DFT results

## fluorinated α-Al2O3(0001), with 15.3 F per nm², reaction Al(NH2)2* + F* → Al vacancy + AlF(NH2)2(g) at a top Al atom (originally bonded to 3 O and 3 F), 1.37 nm² cell
ωB97M-V//r²SCAN+rVV10 results
remark: not checked against measurements; a state may be metastable
energy to desorb the etch product: 4.89 eV

## ZrF₄(100) in the β phase, reaction Zr(dmae)3* + F* → Zr vacancy + ZrF(dmae)3(g) (dmae = 2-dimethylaminoethoxide) at a top Zr atom (originally bonded to 6 F), 1.54 nm^2 surface supercell
RPBE//r²SCAN+rVV10 results
remark: not checked against measurements; a state may be metastable
energy to desorb the etch product: -0.91 eV

## six-coordinate site of α-AlF₃(011̄2), reaction Al(dmae)3* → Al vacancy + Al(dmae)3(g) (dmae = 2-dimethylaminoethoxide) at a top Al atom (originally bonded to 6 F), 1.92 nm^2 surface supercell
ωB97M-V//r²SCAN+rVV10 results
remark: not checked against measurements; a state may be metastable
energy to desorb the etch product: 6.49 eV

## NiF2(110), reaction NiH* + F* → Ni vacancy + NiHF(g) at a top Ni atom (originally bonded to 5 F), 1.20 nm² cell
HSE06-D3(BJ)//r²SCAN+rVV10 results
remark: not checked against measurements; a structure isn't fully relaxed
energy to desorb the etch product: 4.96 eV

## InF₃(011̄2), reaction In(dmae)3* → In vacancy + In(dmae)3(g) (dmae = 2-dimethylaminoethoxide) at a top In atom (originally bonded to 6 F), 1.17 nm^2 surface supercell
RPBE//r²SCAN+rVV10 results
remark: not checked against measurements; crowded by its periodic images
energy to desorb the etch product: 1.60 eV

## bare bixbyite Y2O3(111), reaction YCl3(NH3)* + 3 H* (on O) → Y vacancy holding 3 H + YCl3(NH3)(g) at a top Y atom (originally bonded to 5 O), 1.94 nm² cell
rev-vdW-DF2//r²SCAN+rVV10 results
remark: not checked against measurements; a state may be metastable
energy to desorb the etch product: 5.96 eV

## LaCl₃(101̄0), reaction La(tfac)2* + Cl* → La vacancy + LaCl(tfac)2(g) (tfac = trifluoroacetylacetonate) at a top La atom (originally bonded to 8 Cl), 1.96 nm^2 surface supercell
r²SCAN+rVV10 results
remark: not checked against measurements
energy to desorb the etch product: 4.49 eV

## anatase TiO₂(101) covered with 10.3 F per nm², reaction Ti(NMe2)2* + 2 F* → Ti vacancy + TiF2(NMe2)2(g) at a top Ti atom (originally bonded to 4 O and 2 F), 1.16 nm^2 surface supercell
r²SCAN+rVV10 results
remark: not checked against measurements; a state may be metastable
energy to desorb the etch product: 3.91 eV